r2SCAN meta-GGA gives MnPd8Zn2 (space group No. 12) (remark: metallic, and in good metals electrons carry most of the heat) a bulk-to-shear modulus ratio of 3.13, a longitudinal wave velocity of 4.68 km/s, a transverse sound velocity of 2.21 km/s, an average elastic wave velocity vm of 2.49 km/s, a θD of 303 K and a glass limit of κ_lat of 0.85 W/mK.

r2SCAN meta-GGA gives MgCo4Ga5 (space group No. 123) a closest Co–Ga contact distance of 2.47 Å and a Mg–Mg nearest-neighbor distance of 2.88 Å.

r2SCAN meta-GGA predicts that Zr3Mn2In3 (space group P-62m) (remark: metallic, and in good metals electrons carry most of the heat) has a bulk-to-shear modulus ratio of 1.76, a longitudinal wave velocity of 4.66 km/s, a transverse sound velocity of 2.65 km/s, an average elastic wave velocity vm of 2.94 km/s, a θD of 321 K and a glass limit of κ_lat of 0.74 W/mK.

r²SCAN shifted to the HSE06 gap gives FrK2Ga9 (space group No. 119) a calculated absorption onset energy minus bandgap of 0.25 eV, a direct optical absorption onset E_onset at 10 μm⁻¹ of 0.75 eV, a 589 nm absorption coefficient due to k-conserving transitions of 68 per μm and an ideal solar cell efficiency for a 0.5 μm thick absorber with direct absorption only of 7.4 %.

r2SCAN meta-GGA gives Y2CuSi3 (space group Fmmm) an yttrium 4d occupation number per atom of 2.3, an EF-referenced center of mass of the occupied Y 4d partial DOS of -2.59 eV, a copper 3d occupation number per atom of 9.7, an EF-referenced center of mass of the occupied Cu 3d partial DOS of -4.10 eV, a silicon 3p occupation number per atom of 3.1 and an EF-referenced center of mass of the occupied Si 3p partial DOS of -3.75 eV.

r2SCAN meta-GGA predicts that Mg3Pt12Zn (space group P4/mmm) has a Drude plasma frequency of 5.78 eV, an rms band velocity at the Fermi level of 4.48 ×10⁵ m/s, an electrical resistivity times electron MFP of 7.53 ×10⁻¹⁶ Ω m², a lowest free-carrier plasma energy of 5.38 eV, a maximum Drude plasma frequency of 5.97 eV and a ρλ along the most favorable axis of 7.08 ×10⁻¹⁶ Ω m².

HSE06 hybrid DFT predicts that SnMoF6 (space group No. 2) has a magnitude of the largest Mo magnetic moment within atomic spheres of 1.10 μ_B.

r2SCAN meta-GGA gives Zr2NiAl (space group No. 11) a small-sphere absorption in water over the 400–700 nm range of 13 μm²/μm³ and a small-sphere absorption in water over the 700–1350 nm range of 5.3 μm²/μm³.

r2SCAN meta-GGA gives Y2AuSe (space group No. 63) (remark: metallic, and in good metals electrons carry most of the heat) a bulk-to-shear modulus ratio of 2.17, a longitudinal wave velocity of 4.18 km/s, a transverse sound velocity of 2.23 km/s, an average elastic wave velocity vm of 2.49 km/s, a θD of 257 K and a glass limit of κ_lat of 0.58 W/mK.

r2SCAN meta-GGA predicts that Na4CePu3S8 (space group No. 166) has a depth of the other spin channel's band edge below the valence band maximum of 2.18 eV and an opposite-spin conduction band edge above the CBM of 0.96 eV.

r2SCAN meta-GGA gives HfZrBiP (space group P-6m2) a Fermi-level density of states g(EF) in the presence of SOC of 0.23 per eV per atom.

r2SCAN meta-GGA gives BaFeAsO (space group No. 129) a magnetization M of 0.08 μ_B/atom.

r²SCAN with spin–orbit coupling predicts that C8H4N2O2 (space group No. 14) has a valence-band spin-splitting energy of 0.00 meV, a spin-splitting coefficient αVB of 0.00 eV Å, a conduction band spin-splitting energy of 0.00 meV and a conduction-band spin-splitting constant α of 0.00 eV Å.

r²SCAN+rVV10 predicts that Rb2HgNpCl6 (space group No. 148) has a mean atomic volume of 33.5 A^3/atom.

r2SCAN meta-GGA predicts that Y4BiSeS2 (space group No. 10) has a zz component of the Bi electric-field-gradient tensor in its principal axis system of -4.00 ×10²¹ V/m², an asymmetry parameter of the electric field gradient at Bi of 0.11, an abs(CQ) for Bi of 40.8 MHz, a highest ν_NQR(Bi) of 6.80 MHz, a zz component of the Se electric-field-gradient tensor in its principal axis system of 4.39 ×10²¹ V/m² and an asymmetry parameter of the electric field gradient at Se of 0.78.

r2SCAN meta-GGA gives La2Sc2Ge2C (space group I4/mmm) an elastic modulus c11 of 181 GPa, an elastic modulus c12 of 43.0 GPa, an elastic modulus c13 of 27.1 GPa, an elastic modulus c33 of 126 GPa, an elastic modulus c44 of 35.4 GPa and an elastic modulus c66 of 78.6 GPa.